We ran HSE06 on the Ge-O pair (Ge_C–O_C) in C (carbon) in Fd3̄m, No. 227 (charge -1, spin 1/2, about C1 symmetry, nucleus: C with 3 C at 1.48 to 1.49 Å, with the most spin) and found that its ¹³C hyperfine A-tensor eigenvalue closest to zero is 86.9 MHz, its ¹³C hyperfine tensor eigenvalue with the second-largest absolute value is 88.6 MHz, its largest-magnitude principal value of the ¹³C hyperfine tensor is 308 MHz and its core spin-polarisation contribution to the ¹³C Fermi contact term is -87.9 MHz.

We ran HSE06 on the C-Cl pair (C_Si–Cl_C) in 4H-silicon carbide (4H polytype, charge 0, spin 1/2, on the hexagonal site of C and the quasi-cubic site of Si, about Cs symmetry, nucleus: C with 4 Si at 1.83 to 1.91 Å, 1.83 Å from the atom with the most spin, mean of 2 alike) and found that its ¹³C hyperfine A-tensor eigenvalue closest to zero is 21.3 MHz, its ¹³C hyperfine tensor eigenvalue with the second-largest absolute value is 21.5 MHz, its largest-magnitude principal value of the ¹³C hyperfine tensor is 27.9 MHz and its core spin-polarisation contribution to the ¹³C Fermi contact term is -0.42 MHz.

We ran HSE06 on the C-S pair (C_O–S_O) in m-hafnium oxide (charge +1, spin 1/2, on the O site with 3 Hf at a mean 2.08 Å and the O site with 3 Hf at a mean 2.08 Å, about C1 symmetry, nucleus: C with 1 S at 1.72 Å and 3 Hf at 2.20 to 2.37 Å, part of the defect and with the most spin) and found that its ¹³C hyperfine A-tensor eigenvalue closest to zero is -1.17 MHz, its ¹³C hyperfine tensor eigenvalue with the second-largest absolute value is -3.88 MHz, its largest-magnitude principal value of the ¹³C hyperfine tensor is 170 MHz and its core spin-polarisation contribution to the ¹³C Fermi contact term is -66.3 MHz.

When the C-N pair (C_O–N_O) in monoclinic zirconia in P2₁/c, No. 14 (charge +2, spin 1/2, on the O site with 3 Zr at a mean 2.09 Å and the O site with 3 Zr at a mean 2.09 Å, about C1 symmetry, nucleus: C with 1 N at 1.23 Å and 2 Zr at 2.29 to 2.41 Å, part of the defect and with the most spin) is calculated with HSE06, the ¹³C hyperfine A-tensor eigenvalue closest to zero is -19.3 MHz, the ¹³C hyperfine tensor eigenvalue with the second-largest absolute value is -20.6 MHz, the largest-magnitude principal value of the ¹³C hyperfine tensor is 90.1 MHz and the core spin-polarisation contribution to the ¹³C Fermi contact term is -40.3 MHz.